* SnGeSi2O8 in P1: GGA-PBE energy of mixing ΔE_mix (reference states: GeSiO4 and SnSiO4, both in space group C2) -5.974 meV per atom